BaSnF6 (barium hexafluorostannate) in R-3, (11-20) surface plane by r²SCAN+rVV10 → ionization potential 9.69 eV
Zr6FeSb2 in P-62m by r²SCAN → elastic shear modulus 54 GPa, Young's modulus 139 GPa